Simulation summary

With DFT (r2SCAN), we obtain for Cr substituting for Fe in Y2FeIr4P3 (P-4m2) (1 in 4) an electronic density of states near the Fermi level (within about 0.4 eV) of 0.320 states/eV per atom, a spin polarisation of the electronic states near the Fermi level of 12.70 %, a net spin magnetic moment per cell of 7.971 μB and a maximum local spin moment of 2.752 μB.

With PET-OMAD-S (machine-learned potential), we obtain for the point defect Te<sub>Zn</sub><sup>0</sup> (next to 1 Se and 3 Te) in Zn<sub>2</sub>SeTe (R3m) (28-atom cell, chemical potentials of the pure elements) a formation enthalpy of 2.99 eV.

With r2SCAN+D3(BJ)-ATM, we obtain for a (110) slab of Ba<sub>2</sub>IrPdIn<sub>4</sub> (Amm2) (9.8 Å thin film) (remark: doubtful: it includes the strain energy of another functional's geometry) an E<sub>surf</sub> of 1.03 J/m².

With DFT (PBEsol), we obtain for the point defect V<sub>Mo</sub><sup>0</sup> in D022 MoNi<sub>3</sub> (36-atom supercell) an electronic density of states near the Fermi level (within about 0.4 eV) of 0.804 states/eV per atom.

Calculations on the point defect As<sub>Se</sub> (site 3 of 4) in W<sub>3</sub>MoS<sub>2</sub>Se<sub>4</sub>Te<sub>2</sub> (P3m1) (sublattice concentration 1/12) with rev-vdW-DF2 yield a ΔE<sub>sub</sub> of 1.36 eV.

With DFT (r2SCAN), we obtain for FeAuSb<sub>4</sub> (P2<sub>1</sub>/c) a theoretical energy gap of 0.00 eV.

Calculations on the point defect S<sub>Mo</sub><sup>0</sup> in WMo<sub>2</sub>S<sub>6</sub> (Cm) (36-atom cell, chemical potentials of the pure elements) with HSE06+D3(BJ) (remark: doubtful: it includes the strain energy of another functional's geometry) yield a formation enthalpy of 6.45 eV.

Calculations on the point defect Au<sub>Sn</sub> in Ca<sub>2</sub>SnO<sub>4</sub> (dicalcium stannate) (Pbam) (sublattice concentration 1/4) with PET-OMat-S (machine-learned potential) yield a ΔE<sub>sub</sub> of 5.38 eV.

With AM05, we obtain for Pb<sub>7</sub>S<sub>2</sub>Se<sub>2</sub>Te<sub>3</sub> (P-1) a theoretical energy gap of 0.49 eV.

With SevenNet-l3i5 (machine-learned potential), we obtain for the (010) surface of K2S2O5 (P21/m) (9.2 Å film) an E<sub>surf</sub> of 0.28 J/m².

With DFT (r2SCAN), we obtain for the point defect Kr<sub>i</sub><sup>0</sup> in GaAlAs<sub>2</sub> (P1) (24-atom cell, chemical potentials of the pure elements) (remark: doubtful: it includes the strain energy of another functional's geometry) a formation enthalpy of 6.12 eV.

Calculations on a (001) slab of B19 MoRh (Pmma) (19.1 Å thin film) with DFT (PBEsol) yield a vacuum work function of 4.94 eV.